Computed values

compound  symmetry  case  method  result
YNi₂Si₂  #139  (1 0 0) surface plane, 3.9 Å slab  GGA-PBEsol  density of states within about 0.2 eV of the Fermi level 0.710 states/eV per atom
geikielite (MgTiO₃)  #148  (0001) surface plane, 18.5 Å slab  GGA-PBEsol  electron affinity 2.36 eV